Simulation summary

| formula | case | functional | remark | result |
|---|---|---|---|---|
| hydroxylated α-cristobalite SiO2(101) with 4.9 single silanols per nm² | reaction O-Co(C5H5)* + H2O + H2O → O-Co(OH)* + CpH + H2O (co-reactant's ligand exchange; following O-H* + CoCp2 → O-Co(C5H5)* + CpH; the grafted Co is bonded to one O and one OH of the surface), 1.63 nm² slab cell | r2SCAN+rVV10 | the reference surface isn't in its lowest form; the reference surface relaxed to a lower form | zero-point vibrational energy (ZPVE) correction to the barrier height, measured from the adsorbed state -0.10 eV; zero-point vibrational energy (ZPVE) correction to the TS energy, relative to the separated reactants 0.10 eV; zero-point correction to the co-adsorption energy of both molecules before reaction 0.21 eV; zero-point correction to ΔE_rxn, from the separated reactants to the separated products 0.04 eV |
| otherwise clean Si(001)-2×1, strained by +3.0% in its plane | reaction SiH2Cl* → SiHCl* + H* (decomposition of an adsorbed fragment; the group's H moves to a surface Si atom that is three or more bonds from its site, and its Si atom bonds to a surface Si atom that is two bonds from its site) at the two atoms of one dimer (Si-SiH2Cl and Si-Cl), 2.51 nm² cell | r2SCAN+rVV10 | a bare dimer is flat rather than buckled in some state; on this stretched face a flat dimer may be lower | zero-point energy difference between transition state and initial state -0.13 eV; ZPE contribution to the reaction energy ΔE 0.01 eV |